Relaxed structures from a DFT study of Zn on Si's site near the interface of amorphous SiO2 on amorphous InGaZnO4

They can include metastable forms and reference structures, such as a clean host or a free molecule. Learned potentials proposed many of the starting structures, and made any amorphous part.

A periodic cell (Ga20In20O150Si34Zn21), relaxed in HSE06:
245
Lattice="11 0 0 0 11 0 0 0 26.3236" pbc="T T T"
Si 9.321 10.02 0.001
O 9.808 0.504 0.143
O 7.635 9.957 0.135
O 6.958 4.551 0.202
Zn 8.945 2.096 0.528
O 6.801 1.889 0.624
O 4.692 3.754 0.593
Zn 0.422 5.836 0.571
O 1.52 7.571 0.588
Ga 6.312 0.137 0.74
O 2.183 2.544 0.742
In 5.406 5.821 0.947
O 9.522 6.115 0.917
O 2.3 10.534 0.857
O 6.676 7.468 1.067
O 9.985 9.083 1.169
In 8.619 7.622 1.877
Zn 2.997 3.908 2.002
Ga 0.876 8.715 1.99
O 9.12 3.17 2.12
In 1.959 1.039 2.227
O 1.039 4.766 2.19
O 6.012 10.723 2.481
O 4.309 5.419 2.691
Zn 4.567 9.383 2.79
Ga 10.712 3.607 2.864
O 2.68 8.474 2.904
O 10.905 7.482 3.112
O 0.74 10.278 3.114
O 5.987 2.833 3.223
O 0.47 2.013 3.334
Zn 7.85 2.464 3.335
O 3.504 10.947 3.432
O 3.131 2.552 3.462
O 8.133 8.547 3.658
Ga 5.533 4.504 3.819
Zn 3.633 6.991 3.788
O 6.997 5.603 3.92
Zn 0.764 5.91 3.925
Zn 7.393 10.299 3.86
In 5.037 1.205 4.061
O 8.532 0.857 4.203
Ga 2.199 9.876 4.208
O 5.114 8.203 4.311
O 10.334 4.512 4.493
In 10.61 0.633 4.649
In 9.898 8.162 4.808
Zn 6.814 7.384 4.868
O 2.382 6.125 4.954
Ga 2.534 2.196 5.186
O 6.17 10.893 5.289
O 1.702 0.558 5.422
In 8.388 4.924 5.377
O 4.735 4.58 5.474
O 7.253 3.179 5.633
O 2.592 9.014 5.744
O 10.522 9.847 5.702
O 8.55 6.936 5.831
O 4.222 1.869 5.928
Zn 5.049 9.317 6.011
O 0.155 7.013 6.113
O 10.072 1.864 6.304
O 1.84 3.553 6.268
Zn 10.847 3.653 6.346
Ga 3.122 4.973 6.305
In 7.899 1.27 6.352
Ga 1.854 7.528 6.542
Ga 5.63 3.538 6.767
O 6.226 7.969 6.987
O 9.428 4.788 7.288
In 1.987 10.485 7.286
O 8.17 10.528 7.443
O 2.958 6.377 7.461
Ga 9.995 6.618 7.528
O 6.101 1.844 7.623
Zn 10.03 9.835 7.586
O 4.229 10.157 7.584
Ga 4.479 0.978 7.675
O 6.564 4.928 7.703
O 3.965 3.892 7.907
Ga 7.521 8.873 7.909
O 2.717 1.262 8.206
O 9.209 8.134 8.25
O 1.551 8.62 8.201
Zn 10.327 1.657 8.349
Zn 5.705 6.639 8.409
O 8.461 2.243 8.451
Ga 2.365 3.024 8.467
O 0.287 10.986 8.459
Ga 7.946 4.043 8.613
O 0.532 3.255 8.746
O 0.35 6.158 8.794
Ga 6.78 1.507 9.411
In 2.281 6.971 9.414
O 4.342 7.644 9.496
O 6.849 9.149 9.615
O 5.006 0.719 9.693
Ga 10.772 4.679 9.678
In 4.749 9.621 9.743
Zn 4.803 4.086 9.831
O 6.602 3.325 9.935
O 8.94 4.898 9.935
Zn 0.89 9.645 10.003
O 3.093 3.025 10.258
O 6.315 6.171 10.437
O 3.497 5.562 10.575
O 2.835 10.122 10.737
O 7.654 0.746 10.828
In 8.334 9.735 10.921
O 10.299 10.364 10.895
In 3.123 1.121 10.995
O 1.376 7.994 11.098
Ga 7.941 5.854 11.231
O 0.529 4.977 11.337
Ga 4.79 6.743 11.31
O 9.775 2.508 11.465
Zn 2.363 4.291 11.537
O 8.995 7.278 11.696
In 7.751 2.661 11.822
Ga 10.591 0.902 11.905
O 1.284 1.603 12.016
O 4.778 8.512 12.022
O 5.737 2.488 12.333
In 0.131 6.917 12.372
Zn 10.575 3.846 12.638
O 7.601 4.638 12.575
In 2.708 8.911 12.702
O 7.584 9.521 12.836
O 3.614 1.113 13.051
O 4.579 5.727 13.065
O 2.2 6.86 13.376
O 9.941 0.045 13.478
Si 5.117 1.545 13.517
O 2.474 4.177 13.468
Zn 8.526 7.928 13.542
Ga 5.776 9.199 13.517
O 5.934 0.149 13.71
O 10.247 5.509 13.673
O 10.414 8.392 13.746
O 1.391 10.127 13.723
Zn 7.919 0.216 13.848
In 5.966 4.244 13.883
Si 3.135 5.633 13.893
In 1.94 2.069 14.019
O 8.244 2.13 14.027
O 10.881 2.696 14.161
Si 10.878 9.88 14.179
O 6.694 7.761 14.394
O 4.095 9.143 14.462
O 5.047 2.586 14.72
Si 9.491 2.57 14.992
Si 9.794 5.48 15.223
O 6.389 5.316 15.516
O 3.445 5.664 15.476
O 8.684 6.657 15.465
O 9.154 4.046 15.584
Si 7.034 6.743 15.63
O 10.507 10.053 15.765
O 2.009 1.911 16
Si 4.077 9.571 16.035
O 0.094 5.758 16.131
O 9.723 1.554 16.218
O 5.486 10.324 16.251
O 2.807 10.456 16.431
O 7.994 10.665 16.409
Si 9.574 0.015 16.661
O 6.339 1.667 17.032
O 4.382 3.683 16.956
Si 3.655 5.091 16.985
O 6.654 7.432 17.04
O 4.139 8.325 17.046
Si 6.576 0.084 17.136
Si 2.52 0.906 17.118
O 2.156 4.965 17.626
Si 0.685 5.626 17.61
Si 5.073 2.452 17.73
O 3.882 1.348 17.875
O 4.549 6.042 17.948
Si 5.253 7.481 17.856
O 0.782 7.128 18.211
O 9.948 10.869 18.217
O 1.424 0.721 18.306
O 10.661 4.786 18.542
O 6.525 10.578 18.678
Si 0.009 0.772 19.051
O 10.39 2.251 19.135
O 5.656 2.931 19.119
O 5.674 8.152 19.286
Si 10.548 3.716 19.737
Si 1.22 7.604 19.667
O 2.701 8.241 19.674
Si 5.884 9.675 19.848
O 0.195 8.684 20.267
O 4.39 10.131 20.321
O 0.146 0.252 20.576
O 0.956 3.751 20.578
Zn 4.882 3.172 20.67
O 9.279 4.061 20.693
O 3.387 4.695 20.668
O 4.362 5.738 20.712
O 1.25 6.357 20.703
Si 3.342 9.064 20.916
Si 1.804 4.952 21.192
O 6.75 9.804 21.198
Si 0.559 9.881 21.301
O 2.141 9.846 21.654
O 4.029 8.006 21.957
Si 4.754 6.574 22.116
Si 8.849 3.886 22.243
O 6.359 6.712 22.168
O 4.907 3.032 22.444
O 7.583 2.92 22.474
O 10.79 9.641 22.68
O 1.818 4.91 22.786
O 8.75 7.932 22.752
Si 6.783 10.317 22.753
O 8.476 5.334 22.922
O 6.125 0.771 22.98
O 10.198 3.411 22.997
Si 6.173 2.384 23.14
Si 7.694 6.758 23.085
O 8.364 10.521 23.075
O 4.254 5.728 23.397
Si 9.382 9.312 23.358
O 6.15 9.208 23.727
Si 2.851 5.148 23.995
Si 10.57 3.48 24.573
O 6.074 2.816 24.7
O 7.374 6.775 24.688
O 2.955 3.764 24.82
O 0.745 2.412 24.857
O 2.306 6.393 24.878
O 9.619 9.192 24.951
O 3.002 0.987 25.095
O 10.873 4.98 25.147
O 2.829 9.139 25.111
O 9.132 3.216 25.308
Si 2.257 2.415 25.449
In 8.661 5.298 25.601
In 6.176 8.454 25.593
Si 2.734 7.657 25.8
Si 3.225 10.551 25.87
O 4.851 10.364 26.209
Si 6.063 3.202 26.254
O 4.283 7.338 26.267

A periodic cell (Ga20In20O150Si34Zn21, net moment 2 μB), relaxed in HSE06:
245
Lattice="11 0 0 0 11 0 0 0 26.3236" pbc="T T T"
O 6.937 4.557 0.122
Si 9.347 10.065 0.069
O 7.659 9.972 0.176
O 9.82 0.536 0.336
O 1.559 7.525 0.54
O 6.783 1.901 0.554
Zn 8.912 2.132 0.569
O 4.69 3.762 0.606
Zn 0.452 5.814 0.564
Ga 6.315 0.152 0.737
O 2.192 2.529 0.716
O 2.24 10.495 0.828
In 5.414 5.818 0.94
O 9.55 6.076 0.958
O 6.666 7.477 1.12
O 10.016 9.054 1.174
In 8.635 7.606 1.869
Ga 0.92 8.709 1.945
Zn 3.017 3.887 1.978
In 1.938 1.025 2.195
O 9.096 3.21 2.16
O 1.06 4.747 2.188
O 6.037 10.75 2.487
O 4.325 5.42 2.693
Zn 4.599 9.382 2.759
Ga 10.716 3.61 2.865
O 2.714 8.467 2.871
O 10.96 7.482 3.104
O 0.754 10.263 3.111
O 5.997 2.832 3.223
O 0.467 2.008 3.321
O 3.135 2.54 3.446
Zn 7.861 2.477 3.394
O 3.514 10.941 3.392
O 8.162 8.543 3.654
Ga 5.545 4.505 3.814
Zn 3.659 6.992 3.776
O 7.012 5.601 3.93
Zn 0.802 5.904 3.902
Zn 7.413 10.294 3.854
In 5.042 1.197 4.04
O 8.548 0.849 4.217
Ga 2.225 9.863 4.178
O 5.136 8.213 4.3
O 10.361 4.516 4.502
In 10.628 0.625 4.643
In 9.938 8.159 4.787
Zn 6.839 7.389 4.856
O 2.407 6.133 4.954
Ga 2.545 2.196 5.169
O 6.186 10.894 5.285
O 1.717 0.557 5.41
In 8.412 4.928 5.372
O 4.75 4.574 5.473
O 7.279 3.175 5.63
O 2.602 9.014 5.728
O 10.517 9.848 5.711
O 8.581 6.941 5.831
O 4.233 1.865 5.915
Zn 5.068 9.318 5.997
O 0.174 7.018 6.114
In 7.909 1.254 6.348
O 10.086 1.859 6.305
O 1.856 3.548 6.264
Zn 10.86 3.65 6.34
Ga 3.137 4.97 6.3
Ga 1.877 7.523 6.529
Ga 5.643 3.529 6.758
O 6.234 7.959 6.983
O 9.436 4.785 7.293
In 1.987 10.483 7.266
O 2.974 6.371 7.461
Ga 9.996 6.625 7.512
O 8.163 10.533 7.476
O 6.11 1.838 7.619
Zn 10.027 9.834 7.591
O 4.239 10.153 7.572
Ga 4.485 0.975 7.657
O 6.566 4.914 7.713
O 3.975 3.883 7.906
Ga 7.523 8.864 7.911
O 2.726 1.254 8.2
O 1.573 8.621 8.197
Zn 10.338 1.655 8.34
O 9.211 8.132 8.258
Zn 5.7 6.633 8.402
O 8.467 2.233 8.46
Ga 2.372 3.017 8.457
O 0.296 10.982 8.456
Ga 7.952 4.032 8.612
O 0.541 3.256 8.742
O 0.348 6.165 8.791
Ga 6.793 1.486 9.404
In 2.279 6.968 9.407
O 4.343 7.637 9.501
O 6.839 9.127 9.617
O 5.011 0.711 9.69
Ga 10.769 4.682 9.662
In 4.74 9.617 9.719
Zn 4.808 4.085 9.82
O 6.601 3.302 9.947
O 8.937 4.889 9.938
Zn 0.895 9.639 9.99
O 3.097 3.018 10.255
O 6.298 6.145 10.44
O 3.484 5.559 10.572
O 2.837 10.114 10.739
O 7.639 0.727 10.848
In 8.326 9.704 10.919
O 10.287 10.342 10.876
In 3.131 1.113 10.985
O 1.373 7.988 11.103
Ga 7.93 5.84 11.23
O 0.516 4.969 11.331
Ga 4.778 6.732 11.312
O 9.755 2.495 11.456
Zn 2.351 4.285 11.521
O 8.978 7.271 11.691
In 7.73 2.657 11.814
Ga 10.572 0.887 11.873
O 1.27 1.576 11.985
O 4.749 8.49 12.043
O 5.727 2.513 12.403
In 0.12 6.907 12.364
Zn 10.541 3.843 12.621
O 7.603 4.63 12.583
In 2.69 8.901 12.707
O 7.564 9.496 12.836
O 3.603 1.127 13.055
O 4.57 5.7 13.066
O 2.194 6.846 13.393
O 9.926 0.037 13.453
O 2.458 4.16 13.454
Zn 8.503 7.902 13.543
Ga 5.752 9.187 13.517
Si 5.099 1.536 13.563
O 5.916 0.135 13.702
O 10.242 5.499 13.668
O 10.396 8.382 13.732
O 1.371 10.118 13.731
Zn 7.903 0.208 13.794
In 5.953 4.218 13.891
Si 3.126 5.61 13.891
In 1.902 2.061 13.975
O 8.218 2.113 14.028
O 10.854 2.687 14.145
Si 10.851 9.87 14.166
O 6.643 7.738 14.382
O 4.08 9.165 14.489
O 5.048 2.544 14.8
Si 9.47 2.557 14.983
Si 9.763 5.472 15.209
O 8.641 6.646 15.418
O 6.367 5.285 15.529
O 3.458 5.603 15.473
O 9.127 4.034 15.569
Si 6.994 6.723 15.614
O 10.448 10.039 15.748
O 2.016 1.932 15.954
O 0.027 5.777 16.148
Si 4.042 9.613 16.054
O 9.705 1.543 16.213
O 5.399 10.464 16.277
O 2.721 10.44 16.435
O 7.938 10.693 16.413
Si 9.531 0.005 16.655
Si 3.6 5.113 17.014
O 6.631 7.417 17.024
Si 2.41 0.899 17.083
O 4.396 3.724 17.121
O 4.161 8.397 17.089
Si 6.551 0.096 17.182
O 6.331 1.714 17.191
O 2.085 4.953 17.569
Si 0.608 5.599 17.628
Si 4.955 2.38 17.732
O 3.782 1.31 17.872
O 4.489 6.087 17.945
Si 5.25 7.496 17.871
O 1.293 0.803 18.24
O 9.884 10.832 18.212
O 0.697 7.078 18.276
O 10.594 4.705 18.519
O 6.513 10.564 18.702
Si 10.909 0.776 19.051
O 10.186 2.207 19.172
O 5.435 2.625 19.327
O 5.731 8.128 19.289
O 2.649 8.087 19.738
Si 10.405 3.683 19.754
Si 1.138 7.51 19.753
Si 5.876 9.646 19.872
O 3.086 4.594 20.23
O 0.17 8.659 20.332
O 4.353 10.042 20.269
O 0.167 0.237 20.544
O 0.749 3.657 20.649
Zn 4.767 3.792 20.689
O 9.143 4.101 20.697
O 4.946 5.706 20.748
O 1.054 6.25 20.756
Si 3.337 8.967 20.915
Si 1.744 4.834 21.102
O 6.721 9.806 21.227
Si 0.588 9.886 21.306
O 2.168 9.807 21.64
O 4.061 7.939 21.949
Si 4.928 6.581 22.113
O 4.857 2.939 22.299
Si 8.812 3.924 22.275
O 6.492 6.904 22.325
O 7.527 2.991 22.5
O 1.98 4.801 22.686
O 10.856 9.763 22.718
O 8.914 7.973 22.832
Si 6.799 10.336 22.776
O 6.141 0.782 22.994
O 10.164 3.405 22.994
O 8.519 5.366 23.012
O 8.388 10.55 23.047
Si 6.107 2.394 23.083
Si 7.832 6.839 23.19
O 4.38 5.697 23.374
Si 9.457 9.406 23.392
O 6.187 9.264 23.794
Si 2.954 5.114 23.917
O 5.95 2.844 24.643
Si 10.587 3.463 24.56
O 0.775 2.402 24.813
O 3.002 3.751 24.801
O 2.365 6.372 24.774
O 7.53 6.869 24.793
O 9.693 9.347 24.981
O 3.02 0.964 25.098
O 10.896 4.959 25.144
O 2.855 9.117 25.089
O 9.163 3.19 25.324
Si 2.284 2.408 25.419
In 8.704 5.272 25.623
In 6.202 8.457 25.629
Si 2.764 7.615 25.736
Si 3.216 10.523 25.869
Si 6.027 3.212 26.196
O 4.311 7.31 26.226
O 4.832 10.341 26.274

A periodic cell (Ga20In20O150Si34Zn21, charge -2), relaxed in HSE06:
245
Lattice="11 0 0 0 11 0 0 0 26.3236" pbc="T T T"
In 8.882 4.765 0.113
O 4.681 10.147 0.055
O 6.863 4.408 0.16
O 7.805 9.936 0.245
Si 9.468 10.178 0.226
O 6.652 1.746 0.465
O 4.584 3.678 0.494
O 1.506 7.469 0.574
Ga 6.287 10.949 0.64
Zn 8.715 1.889 0.673
O 2.118 2.418 0.694
Zn 0.449 5.823 0.731
In 5.327 5.742 0.792
O 2.059 10.37 0.802
O 6.448 7.494 0.867
O 9.867 0.497 1.003
O 10.15 8.921 1.018
In 8.489 7.627 1.285
O 9.651 5.941 1.617
Zn 2.973 3.808 1.917
Ga 0.961 8.762 1.866
O 9.031 3.272 2.06
In 1.841 0.984 2.184
O 1.117 4.68 2.256
O 6.019 10.701 2.428
O 4.272 5.382 2.599
Zn 4.596 9.35 2.618
Ga 10.662 3.637 2.841
O 2.812 8.469 2.778
O 0.762 10.282 3.106
O 5.943 2.766 3.159
O 0.296 7.592 3.214
O 8.184 8.541 3.24
O 0.413 2.043 3.327
O 3.481 10.924 3.33
O 3.099 2.507 3.417
Zn 7.822 2.567 3.405
Ga 5.46 4.439 3.711
O 6.969 5.466 3.732
Zn 3.644 6.962 3.709
Zn 7.489 10.282 3.693
Zn 0.819 5.877 3.88
In 5.036 1.116 3.983
O 8.517 0.901 4.127
Ga 2.245 9.789 4.111
O 5.144 8.184 4.231
Zn 6.88 7.367 4.284
O 10.319 4.52 4.487
In 10.595 0.604 4.578
In 9.861 8.11 4.553
O 2.425 6.116 4.954
Ga 2.513 2.149 5.128
O 6.264 10.843 5.212
In 8.352 5.005 5.302
O 1.661 0.527 5.402
O 4.736 4.521 5.41
O 8.396 7.031 5.542
O 7.305 3.187 5.556
O 10.2 9.838 5.555
O 2.54 8.976 5.684
O 4.204 1.781 5.852
Zn 5.198 9.252 5.955
O 0.097 7.041 6.078
In 7.889 1.202 6.253
O 10.05 1.837 6.261
O 1.84 3.511 6.26
Zn 10.805 3.636 6.268
Ga 3.146 4.935 6.282
Ga 1.839 7.465 6.459
Ga 5.681 3.539 6.696
O 6.196 8.008 7.129
O 9.4 4.856 7.225
In 2.022 10.448 7.229
O 2.92 6.332 7.446
O 6.122 1.847 7.527
Ga 10.064 6.624 7.546
Zn 9.998 9.817 7.457
O 4.251 10.141 7.495
Ga 4.492 0.968 7.6
O 8.13 10.599 7.579
O 6.566 4.926 7.658
O 3.981 3.851 7.846
Ga 7.525 8.895 7.954
O 2.73 1.228 8.19
O 9.21 8.12 8.189
O 1.558 8.595 8.163
Zn 10.318 1.617 8.274
O 8.48 2.276 8.427
Ga 2.347 2.999 8.376
Zn 5.73 6.64 8.425
O 0.274 10.936 8.361
Ga 7.961 4.066 8.56
O 0.516 3.227 8.714
O 0.363 6.131 8.81
Ga 6.835 1.502 9.318
In 2.289 6.973 9.385
O 4.327 7.651 9.511
O 5.047 0.718 9.603
Ga 10.776 4.637 9.675
O 6.866 9.132 9.68
In 4.764 9.627 9.657
Zn 4.794 4.062 9.766
O 6.599 3.321 9.878
O 8.944 4.91 9.904
Zn 0.88 9.64 9.927
O 3.073 3.028 10.191
O 6.318 6.185 10.421
O 3.517 5.55 10.544
O 2.846 10.126 10.681
O 7.661 0.775 10.795
In 3.121 1.124 10.913
In 8.344 9.783 10.94
O 10.315 10.394 10.858
O 1.374 8.012 11.074
Ga 7.949 5.87 11.204
O 0.538 4.976 11.322
Ga 4.785 6.753 11.297
O 9.78 2.535 11.444
Zn 2.377 4.289 11.499
O 9.003 7.288 11.685
In 7.744 2.682 11.763
Ga 10.596 0.926 11.878
O 1.292 1.615 11.975
O 4.762 8.514 12.035
O 5.741 2.506 12.305
In 0.138 6.936 12.352
O 7.599 4.649 12.539
Zn 10.581 3.863 12.63
In 2.706 8.942 12.684
O 7.591 9.544 12.856
O 3.62 1.113 12.973
O 4.57 5.735 13.05
O 9.936 0.066 13.444
O 2.465 4.192 13.432
O 2.2 6.877 13.358
Si 5.107 1.557 13.478
Zn 8.521 7.934 13.532
Ga 5.76 9.217 13.514
O 10.25 5.53 13.645
O 5.929 0.169 13.691
O 10.413 8.415 13.729
O 1.381 10.15 13.723
In 5.956 4.242 13.849
Zn 7.909 0.244 13.861
Si 3.127 5.644 13.882
In 1.958 2.077 13.971
O 8.242 2.153 14.001
O 10.885 2.7 14.137
Si 10.862 9.906 14.172
O 6.656 7.749 14.344
O 4.081 9.206 14.463
O 5.007 2.598 14.678
Si 9.49 2.591 14.967
Si 9.786 5.51 15.193
O 8.658 6.679 15.402
O 9.153 4.071 15.543
O 6.394 5.3 15.48
O 3.428 5.664 15.465
Si 7.004 6.742 15.586
O 10.453 10.085 15.75
O 2.092 1.973 15.937
Si 4.066 9.619 16.048
O 0.068 5.813 16.105
O 9.715 1.586 16.197
O 5.479 10.361 16.271
O 2.804 10.512 16.456
O 7.965 10.722 16.466
Si 9.551 0.058 16.681
O 4.322 3.708 16.986
Si 3.603 5.12 17
O 6.623 7.43 16.986
O 4.119 8.34 17.015
Si 2.538 0.992 17.107
O 6.297 1.714 17.083
Si 6.536 0.135 17.199
O 2.094 5.068 17.622
Si 0.597 5.675 17.616
Si 5.055 2.525 17.828
Si 5.237 7.499 17.836
O 3.873 1.395 17.918
O 4.523 6.065 17.949
O 1.358 0.899 18.209
O 0.587 7.165 18.242
O 9.952 10.942 18.228
O 10.556 4.784 18.47
O 6.465 10.615 18.73
Si 10.997 0.894 19.043
O 10.284 2.324 19.2
O 5.663 3.039 19.165
O 5.69 8.171 19.228
Si 0.987 7.624 19.726
O 2.519 8.145 19.686
Si 10.526 3.805 19.762
Si 5.827 9.66 19.88
O 0.059 8.825 20.253
O 4.295 10.015 20.288
O 1.015 3.853 20.421
O 0.271 0.375 20.538
Zn 5.479 4.139 20.581
O 9.373 4.225 20.821
O 0.806 6.407 20.779
O 3.212 5.434 20.867
Si 3.261 8.938 20.898
Si 1.674 5.101 21.196
O 5.737 5.904 21.202
O 6.668 9.768 21.246
Si 0.547 9.982 21.284
O 2.105 9.77 21.664
Si 4.337 6.228 21.822
O 3.941 7.829 21.86
O 4.891 3.239 22.158
Si 8.883 4.126 22.377
O 7.54 3.26 22.51
O 6.175 1.02 22.596
O 10.755 9.906 22.652
Si 6.704 10.517 22.713
O 1.557 4.806 22.773
Si 6.084 2.597 22.933
O 8.682 5.578 23.052
O 8.282 10.654 23.076
O 10.131 3.435 23.16
O 4.012 5.662 23.339
O 8.952 8.149 23.416
Si 9.451 9.669 23.537
Si 2.66 5.013 23.922
O 5.897 9.789 23.887
Si 8.22 6.816 23.988
O 6.63 6.917 24.082
O 5.882 2.782 24.56
Si 10.503 3.232 24.713
O 2.796 3.607 24.733
O 0.661 2.101 24.818
O 2.054 6.229 24.841
O 9.932 10.08 25.021
O 2.968 0.828 25.12
O 2.736 9.001 25.052
In 5.769 8.314 25.246
Si 2.169 2.251 25.398
O 9.067 2.873 25.413
O 8.77 6.65 25.521
O 10.913 4.536 25.611
Si 2.592 7.489 25.685
Si 3.095 10.384 25.878
Si 5.933 3.094 26.115
O 4.13 7.136 26.084

A periodic cell (Ga20In20O150Si34Zn21, charge -1, net moment 1 μB), relaxed in HSE06:
245
Lattice="11 0 0 0 11 0 0 0 26.3236" pbc="T T T"
O 6.926 4.555 0.107
Si 9.337 10.075 0.067
O 7.651 9.976 0.183
O 9.812 0.54 0.367
O 6.783 1.904 0.612
Zn 8.901 2.138 0.59
O 4.692 3.756 0.633
Zn 0.442 5.812 0.553
O 1.55 7.526 0.553
Ga 6.307 0.151 0.747
O 2.186 2.519 0.725
O 2.216 10.482 0.836
In 5.41 5.818 0.931
O 9.536 6.075 0.946
O 6.652 7.485 1.114
O 10.012 9.051 1.159
In 8.623 7.611 1.848
Ga 0.915 8.717 1.938
Zn 3.017 3.881 1.975
In 1.928 1.022 2.2
O 9.086 3.215 2.183
O 1.053 4.745 2.187
O 6.029 10.741 2.498
O 4.321 5.426 2.693
Zn 4.592 9.377 2.757
Ga 10.712 3.61 2.872
O 2.716 8.468 2.876
O 10.963 7.485 3.103
O 0.746 10.26 3.118
O 5.986 2.826 3.237
O 0.459 2.005 3.326
Zn 7.85 2.478 3.413
O 3.505 10.94 3.394
O 3.125 2.541 3.452
O 8.16 8.543 3.641
Ga 5.535 4.503 3.811
Zn 3.656 6.991 3.78
O 7.005 5.595 3.928
Zn 0.802 5.904 3.894
Zn 7.409 10.29 3.859
In 5.036 1.188 4.048
O 8.542 0.844 4.226
Ga 2.22 9.859 4.182
O 5.134 8.21 4.309
O 10.362 4.518 4.508
In 10.622 0.621 4.649
Zn 6.838 7.387 4.845
In 9.931 8.155 4.78
O 2.403 6.127 4.954
Ga 2.539 2.189 5.174
O 6.183 10.887 5.293
O 1.71 0.551 5.416
In 8.408 4.928 5.372
O 4.745 4.568 5.473
O 7.282 3.171 5.628
O 2.592 9.008 5.73
O 10.504 9.843 5.71
O 8.569 6.943 5.819
O 4.225 1.854 5.919
Zn 5.073 9.312 6.011
O 0.166 7.014 6.112
O 10.087 1.856 6.309
O 1.853 3.544 6.272
Zn 10.855 3.648 6.347
Ga 3.135 4.967 6.303
In 7.91 1.252 6.358
Ga 1.867 7.518 6.533
Ga 5.643 3.53 6.761
O 6.235 7.962 7.003
O 9.433 4.787 7.289
In 1.987 10.476 7.276
O 2.966 6.368 7.462
Ga 9.998 6.619 7.517
O 8.162 10.528 7.483
O 6.106 1.838 7.614
Zn 10.026 9.826 7.593
O 4.23 10.147 7.576
Ga 4.482 0.968 7.667
O 6.569 4.918 7.701
O 3.975 3.882 7.904
Ga 7.522 8.865 7.936
O 2.718 1.254 8.2
O 1.558 8.613 8.194
O 9.211 8.124 8.257
Zn 10.333 1.649 8.35
Zn 5.702 6.63 8.415
O 8.466 2.236 8.452
Ga 2.367 3.019 8.452
O 0.292 10.976 8.46
Ga 7.944 4.032 8.618
O 0.534 3.253 8.742
O 0.35 6.155 8.79
Ga 6.785 1.493 9.406
In 2.276 6.969 9.412
O 4.338 7.636 9.5
O 6.845 9.125 9.642
O 5.006 0.709 9.678
Ga 10.764 4.678 9.669
In 4.744 9.612 9.744
Zn 4.803 4.075 9.832
O 6.601 3.309 9.934
O 8.933 4.899 9.933
Zn 0.885 9.638 10.007
O 3.087 3.017 10.248
O 6.294 6.145 10.443
O 3.482 5.554 10.567
O 2.826 10.11 10.725
O 7.643 0.726 10.828
O 10.284 10.35 10.892
In 3.103 1.11 10.977
In 8.319 9.717 10.965
O 1.367 7.982 11.105
Ga 7.924 5.831 11.239
O 0.511 4.969 11.334
Ga 4.773 6.728 11.321
O 9.754 2.496 11.461
Zn 2.347 4.283 11.523
O 8.969 7.263 11.705
In 7.732 2.624 11.844
Ga 10.568 0.89 11.906
O 1.264 1.59 11.996
O 4.754 8.498 12.032
O 5.714 2.469 12.33
In 0.12 6.904 12.38
Zn 10.554 3.838 12.634
O 7.584 4.611 12.577
In 2.692 8.896 12.722
O 7.57 9.502 12.882
O 3.591 1.086 13.027
O 4.556 5.702 13.057
O 2.445 4.158 13.447
O 2.187 6.839 13.394
O 9.911 0.031 13.47
Si 5.086 1.526 13.513
Ga 5.745 9.184 13.537
Zn 8.499 7.891 13.563
O 5.906 0.134 13.703
O 10.239 5.496 13.678
O 10.394 8.379 13.738
O 1.36 10.12 13.713
Zn 7.887 0.183 13.94
In 5.936 4.216 13.886
Si 3.118 5.602 13.902
In 1.924 2.057 13.999
O 8.218 2.106 14.036
O 10.855 2.676 14.146
Si 10.849 9.868 14.174
O 6.626 7.711 14.369
O 4.061 9.134 14.479
O 4.997 2.569 14.711
Si 9.472 2.557 14.991
Si 9.761 5.474 15.224
O 8.634 6.649 15.419
O 6.38 5.266 15.518
O 3.455 5.582 15.474
O 9.129 4.033 15.571
Si 6.981 6.712 15.615
O 10.463 10.034 15.755
O 2.03 1.932 15.967
Si 4.039 9.578 16.056
O 9.716 1.541 16.213
O 0.019 5.78 16.164
O 5.452 10.335 16.24
O 2.755 10.458 16.424
O 7.953 10.685 16.37
Si 9.541 0.003 16.66
Si 3.61 5.041 17.015
O 6.602 7.407 17.014
Si 6.537 0.084 17.148
Si 2.487 0.923 17.107
O 6.299 1.663 17.084
O 4.373 3.652 17.061
O 4.111 8.347 17.079
O 2.08 4.926 17.562
Si 0.616 5.583 17.642
O 3.842 1.302 17.892
Si 5.043 2.414 17.864
O 4.486 6.041 17.936
Si 5.216 7.462 17.867
O 1.322 0.803 18.229
O 9.9 10.838 18.212
O 0.702 7.06 18.293
O 10.59 4.703 18.534
O 6.517 10.532 18.668
Si 10.943 0.784 19.039
O 10.21 2.208 19.176
O 5.608 2.784 19.275
O 5.699 8.116 19.275
Si 10.403 3.682 19.772
Si 1.129 7.495 19.774
O 2.64 8.072 19.754
Si 5.86 9.641 19.845
O 3.084 4.629 20.292
O 0.162 8.659 20.33
O 4.34 10.032 20.264
O 0.193 0.239 20.534
Zn 4.765 3.672 20.626
O 0.735 3.667 20.681
O 9.134 4.093 20.712
O 4.93 5.678 20.765
O 1.022 6.256 20.798
Si 3.335 8.955 20.922
Si 1.741 4.842 21.13
O 6.704 9.793 21.208
Si 0.588 9.886 21.299
O 2.162 9.788 21.656
O 4.057 7.935 21.962
Si 4.91 6.559 22.11
Si 8.788 3.922 22.284
O 6.475 6.902 22.338
O 4.811 3.052 22.385
O 7.502 3.011 22.549
O 1.94 4.806 22.728
O 10.83 9.784 22.703
Si 6.764 10.362 22.744
O 8.892 7.991 22.834
O 6.094 0.807 22.921
O 10.138 3.394 23.009
O 8.523 5.376 23.033
O 8.355 10.572 23.032
Si 6.055 2.421 23.083
Si 7.818 6.846 23.187
O 4.363 5.727 23.412
Si 9.429 9.433 23.374
O 6.16 9.31 23.796
Si 2.95 5.104 23.927
Si 10.577 3.458 24.565
O 5.947 2.762 24.688
O 0.767 2.4 24.824
O 3 3.746 24.828
O 2.35 6.347 24.817
O 7.522 6.887 24.796
O 9.675 9.385 24.966
O 3.001 0.952 25.109
O 10.884 4.958 25.145
O 2.844 9.109 25.099
O 9.162 3.187 25.348
Si 2.277 2.404 25.424
In 8.693 5.273 25.6
In 6.191 8.463 25.609
Si 2.756 7.605 25.746
Si 3.2 10.515 25.879
Si 6.024 3.196 26.214
O 4.305 7.316 26.238
O 4.814 10.343 26.298
